{"compound": "single gas-phase pair of neutral Ne and K atoms", "system": "lowest electronic state found, classical scattering by the repulsive part of the potential, by centre-of-mass energy", "method": "scalar-relativistic r2SCAN", "remark": "not checked against measurements", "elastic momentum-transfer cross section Qm at 100 eV [Å²]": 2.61, "elastic momentum-transfer cross section Qm at 300 eV [Å²]": 1.38, "elastic momentum-transfer cross section Qm at 1000 eV [Å²]": 0.642, "elastic momentum-transfer cross section Qm at 3000 eV [Å²]": 0.257}
{"compound": "gaseous AlH(CH3)Cl", "system": "10 Pa in 100 Pa of N2", "method": "unimolecular rate theory on PBE0-D3(BJ)", "remark": "the same calculation in ωB97M-V missed its lab check on main-group rates", "common logarithm of the total one-step unimolecular decomposition rate constant, in s⁻¹, at 100 °C": -26.1, "common logarithm of the total one-step unimolecular decomposition rate constant, in s⁻¹, at 200 °C": -17.8, "common logarithm of the total one-step unimolecular decomposition rate constant, in s⁻¹, at 300 °C": -12.3, "common logarithm of the total one-step unimolecular decomposition rate constant, in s⁻¹, at 400 °C": -8.4, "temperature needed for one-step unimolecular decomposition at a total rate of 0.01 s⁻¹ [°C]": 670}
{"compound": "In2O3 (amorphous)", "system": "O atom (bonded to 4 In at 2.05 to 2.42 Å), defect-free, quenched sample 1", "method": "r2SCAN with semicore states", "remark": "such values missed their lab check; a learned potential made the glass", "¹⁷O NMR quadrupolar coupling parameter C_Q [MHz]": 1.57}
{"compound": "wurtzite AlN", "space_group": "P63mc", "system": "Sr on Al's site", "method": "r2SCAN with HSE06 band edges + a polaron self-interaction correction", "remark": "such peaks were too low in GaN; this method missed its lab check on levels", "vertical emission energy for radiative electron capture by the 0 state [eV]": 3.15}
{"compound": "gas-phase electron-impact dissociative ionization e + WSCl4 → WSCl3⁺ + Cl + 2e", "method": "ωB97M-V//ωB97X-D3(BJ)", "remark": "not checked against measurements", "0 K thermochemical threshold energy [eV]": 10.58}
{"compound": "process InFBr2(g) + e⁻ → InBr2(g) + F⁺(g) + 2e⁻", "method": "r2SCAN-D4//ωB97X-D3(BJ)", "remark": "not checked against measurements", "0 K thermochemical threshold energy [eV]": 21.92}
{"compound": "amorphous Al2O3 slab bearing 7.2 F atoms per nm² of surface", "system": "band of the antisymmetric Al-F stretch of F bonded to two Al (mixed with the motion of the slab's own bonds; one mode per cell), 1.1 nm² cell", "method": "GGA-PBEsol", "remark": "not checked against measurements; one small patch, and a learned potential made the glass; less sure, as it couples to atoms that were held", "integrated IR absorption intensity per cell, polarised along the surface normal [km/mol]": 1.6}
{"compound": "gas-phase reaction AlHCl2 → AlCl + HCl", "method": "ωB97M(2)//PBE0-D3(BJ)", "remark": "the same calculation in ωB97M-V missed its lab check", "heat of reaction, ΔH, at 298 K [kJ mol⁻¹]": 206.2}
{"compound": "NO(ads) on Al-terminated CuAl2(001), θ phase", "method": "rev-vdW-DF2", "remark": "this method missed its lab check; some starts fell apart, so it may be short-lived", "Ead (negative = bound) [eV]": -3.35, "formation energy referenced to gas-phase NH3, H2O and H2 [eV]": 0.86}
{"compound": "amorphous InGaZnO4 (cooled at 3 K/ps)", "system": "O atom (neighbours Ga at 2.00 Å (which has 5 O), Zn at 2.10 Å (4 O), In at 2.14 Å (5 O), In at 2.43 Å (6 O); 1.91 Å from the defect) at an O vacancy (charge +2; the missing O was bonded to 2 In and 2 Ga; nearest metals Ga at 2.0 Å, Ga at 2.3 Å, In at 2.5 Å, In at 2.5 Å and Ga at 3.0 Å)", "method": "LAK ΔSCF on r2SCAN geometries", "remark": "not checked against measurements; a learned potential made the glass; without the cell's charged background, about 0.2 eV higher per unit of positive charge", "O 1s binding energy relative to the average for oxygen in the defect-free film [eV]": 0.33}
{"compound": "H abstraction from adsorbed cyclopentadiene by the Mo(111) surface to form Cp(ads) and H(ads)", "method": "RPBE//rev-vdW-DF2", "energy barrier for the surface reaction from the adsorbed initial state [eV]": 0.53, "ETS − E(gas-phase reactant) [eV]": -0.47}
{"compound": "the gas-phase reaction SnH3(OiPr) → SnH3 + OiPr", "method": "a collision-limit estimate on PBE0-D3(BJ)", "remark": "not checked against measurements", "log10 of the upper-bound first-order rate constant (s⁻¹) in the high-pressure limit at 200 °C": -15.8, "log10 of the upper-bound first-order rate constant (s⁻¹) in the high-pressure limit at 300 °C": -9.9, "log10 of the upper-bound first-order rate constant (s⁻¹) in the high-pressure limit at 400 °C": -5.7}
{"compound": "the gas-phase dissociation MoCl4(OH) → MoCl3(OH) + Cl", "method": "ωB97M-V//ωB97X-D3(BJ)", "remark": "not checked against measurements", "dissociation energy at 0 K [eV]": 2.07}
{"compound": "bare TiN(100)", "system": "ordered monolayer of the phosphonic acid C6H7O3P (R-PO(OH)2 → RPO3H* + ½ H2, R = phenyl), 3.2 molecules per nm², 2 per cell", "method": "rev-vdW-DF2", "average number of bonds to the surface [per molecule]": 2, "average adsorbate–substrate bond length d(O–Ti) [Å]": 2.09}
{"compound": "gaseous ZnMe(dmae)", "system": "name: (2-dimethylaminoethoxo)(methyl)zinc", "method": "r2SCAN-D4//ωB97X-D3(BJ)", "remark": "not checked against measurements", "ionization energy without geometry relaxation [eV]": 8.18, "ionization energy (adiabatic, cation rearranged) [eV]": 7.38}
{"compound": "gaseous RuF", "method": "r2SCAN-D4//PBE0-D3(BJ)", "remark": "spin-orbit coupling is treated only roughly", "energy of the sextet relative to the quartet [kJ/mol]": 16.1, "energy of the broken-symmetry doublet relative to the quartet [kJ mol⁻¹]": 55.8}
{"compound": "a free-standing (110) film of 8 cation layers cut from cubic (fluorite, Fm-3m) CeO2", "system": "with 4 HF taken up on each face per 42 Å² cell", "method": "r2SCAN on r2SCAN+rVV10 geometries", "remark": "not checked against measurements", "surface formation energy (mean of both faces, relative to the crystal and free HF at 0 K) [J/m2]": -1.04, "energy relative to the bulk cubic (fluorite, Fm-3m) phase and free HF at 0 K [meV per cation]": -337.8, "binding energy per adsorbed HF relative to the pristine film (negative for favorable binding) [eV]": -1.467}
{"compound": "diamond cubic Si", "space_group": "Fd-3m", "system": "Rh on Si's site, in its lowest form at each charge", "method": "HSE", "relaxation volume in charge state 0 [Å³]": -4.0, "lower bound over defect orientations of the formation energy change per unit tensile biaxial strain in the (001) plane, defect charge 0 [meV/%]": -12, "largest (most positive or least negative) strain derivative of the formation energy among defect orientations, (001) biaxial tension, q = 0 [meV/%]": 52, "dE_f/dε for uniaxial stress ∥ [110] (ε > 0 in tension, q = 0, min. over orientations) [meV/%]": -53, "maximum ∂E_form/∂ε over orientations, uniaxial tension along [110] with lateral relaxation, charge state 0 [meV/%]": 42}
{"compound": "AlAs", "system": "Ge atom occupying an As lattice site, with the pure elements as reservoirs", "method": "HSE", "remark": "not checked against measurements", "defect formation energy E^f for a mid-gap Fermi level [eV]": 1.81, "thermodynamically stable charge state at EF = E_VBM + Eg/2 [e]": -1, "defect formation energy ΔHD,q (q = +1, EF = EV) [eV]": 2.32, "defect formation energy ΔHD,q (q = 0, EF = EV) [eV]": 2.41, "defect formation energy ΔHD,q (q = -1, EF = EV) [eV]": 2.86}
{"compound": "clean (-111) surface of monoclinic HfO2", "system": "ordered monolayer of the thiol C11H22S (R-SH → RS* + H*, R = undec-10-enyl, H* on a surface anion)", "method": "optB88-vdW on rev-vdW-DF2 geometries", "remark": "this kind of calculation missed its lab check; at one density or more, protons moved, so the layer isn't quite the equation's product", "preferred areal density based on per-molecule energy (2.29 versus 4.58) [molecules/nm²]": 2.29}
{"compound": "single gas-phase pair of neutral Hg and Pb atoms", "system": "lowest electronic state found, relative to the separate atoms", "method": "scalar-relativistic MP2", "remark": "not checked against measurements", "interatomic potential at 0.9 Å [eV]": 660.2, "interatomic potential at 1 Å [eV]": 417.4, "interatomic potential at 1.1 Å [eV]": 269.6}
{"compound": "reaction [Pt(H2O)4]²⁺ + C2H7NO ⇌ [Pt(C2H7NO)(H2O)2]²⁺ + 2 H2O in aqueous solution", "system": "ligand, in any protonation state: ethanolamine", "method": "ωB97M-V/C-PCM//B3LYP-D4 with no outer waters", "remark": "the same calculation in ωB97M-V/SMD missed its lab check", "log10 of the association constant at 25 °C": 22.4}
{"compound": "single gas-phase pair of neutral Cr and Se atoms", "system": "lowest electronic state found, spin-unrestricted", "method": "scalar-relativistic r2SCAN", "number of spin-up minus spin-down electrons with the atoms 1.2 Å apart": 6, "number of spin-up minus spin-down electrons with the atoms 1.3 Å apart": 2, "number of spin-up minus spin-down electrons with the atoms 1.4 Å apart": 2, "number of spin-up minus spin-down electrons with the atoms 1.5 Å apart": 4, "number of spin-up minus spin-down electrons with the atoms 1.6 Å apart": 4, "number of spin-up minus spin-down electrons with the atoms 1.8 Å apart": 4}
{"compound": "gaseous TiCl(NH2)", "system": "name: amidochlorotitanium", "method": "ωB97M-V//ωB97X-D3(BJ)", "E(cation//cation) − E(cation//neutral) [eV]": -0.24, "E(anion//anion) − E(anion//neutral) [eV]": -0.08}
{"compound": "amorphous Si3N4 with 4.3×10¹⁴ cm⁻² NH2 and 4.3×10¹⁴ cm⁻² NH", "system": "reaction N-H* + Hf(NMe2)4 → N-Hf(NMe2)3* + HNMe2 (Hf(NMe2)4 = tetrakis(dimethylamido)hafnium) at a full inhibitor layer of butylamine (bound by BuNH2 → C4H11N*; 1.7 per nm²), 1.16 nm² cell, gas at 10 Pa", "method": "transition-state theory on ωB97M-V//r2SCAN+rVV10", "remark": "not checked against measurements; its edge-sharing tetrahedra may be unusually reactive; one patch of a glass that a learned potential made; the reference layer relaxed to a lower form; the slab has a lower form; with estimated vibrations", "Arrhenius activation energy Ea with the adsorbed state as initial state, T = 250 °C [eV]": 0.49, "base-10 logarithm of the unimolecular rate constant from the adsorbed state in s⁻¹ at 250 °C": 8.4, "log kb (base 10, backward reaction, s⁻¹) at 250 °C": 5.6, "log10 of the reaction probability at 250 °C": -2.1}
{"compound": "monoclinic (P21/c) Hf0.5Zr0.5O2 with Zn on 3.12% of the cation sites and compensating vacancies on 1.56% of the O sites", "system": "clamped to the polar phase's (001) plane at -2% biaxial strain, in its own lowest orientation, one quasi-random Zr16Hf15ZnO63 cell", "method": "DFT-LDA", "remark": "not checked against measurements", "direction-averaged clamped-strain static permittivity": 17.5, "strain-clamped static relative permittivity normal to the film, longest cell axis out of plane and unique twofold axis in plane": 15.1, "⟨ε∞⟩": 5.14, "lowest principal low-frequency permittivity at constant strain, electronic plus ionic": 14.8, "second-largest principal static permittivity at constant strain": 18.4, "largest principal static relative permittivity ε^S": 19.4}
{"compound": "the gas-phase dissociation GaHMeCl → GaHMe + Cl", "method": "CCSD(T)//ωB97X-D3(BJ)", "remark": "not checked against measurements", "dissociation energy at 0 K [eV]": 4.66}
{"compound": "the reaction cyclo[C(CH2CH3)CH2CH2CH2CH2CH2]* → cyclo[C(CH2CH3)CH2CH2CH2CH2CH]* + H* on Ru(10-15)", "method": "harmonic transition-state theory on RPBE//rev-vdW-DF2", "decadic logarithm of the forward rate coefficient in s⁻¹ at 200 °C": 12.3, "decadic logarithm of the forward rate coefficient in s⁻¹ at 300 °C": 12.5, "decadic logarithm of the forward rate coefficient in s⁻¹ at 400 °C": 12.6, "log10 of the reverse rate constant in s⁻¹ at 300 °C, per site at unit coverages": 5.3}
{"compound": "gas-phase reaction Al(CH3CH(CH2)CH3)I2 → Al(CH3CHCH2)I2 + CH3", "method": "a collision-limit estimate on ωB97M-V//PBE0-D3(BJ) with Lindemann falloff", "remark": "not checked against measurements", "log10 of the upper-bound first-order rate constant (s⁻¹) at 300 °C under 100 Pa of N2": -10.9}
{"compound": "the reaction CH2C(O)O* → CH2* + CO2* on Ni(111)", "method": "rev-vdW-DF2", "breaking C–C bond length in the transition state [Å]": 1.98, "ν‡ (magnitude of the imaginary frequency, fixed slab) [1/cm]": 339, "net charge on the adsorbate at the saddle point (Bader partitioning) [e]": -0.94, "zero-point energy correction to the forward activation energy [eV]": -0.12}
{"compound": "a-In–Ga–Zn–O with cation ratio In:Ga:Zn = 2:1:3", "system": "O atom (bonded to 2 In and 2 Zn; 2.43 Å from the defect) at interstitial H (charge +1; as a hydroxyl; nearest metals Zn at 2.5 Å, In at 2.7 Å, In at 2.7 Å, In at 2.7 Å and Zn at 2.9 Å)", "method": "HSE06 on r2SCAN geometries", "remark": "such values missed their lab check; a learned potential made the glass; includes a lasting rearrangement of the glass", "¹⁷O NMR quadrupolar coupling parameter C_Q [MHz]": 3.01}
{"compound": "an extra La atom in amorphous SiO2 with one OH group to six Si", "system": "Fermi level at mid-gap", "method": "r2SCAN+rVV10 on r2SCAN geometries", "remark": "not checked against measurements; the glass is a bond-switching model", "most stable charge state [e]": 1}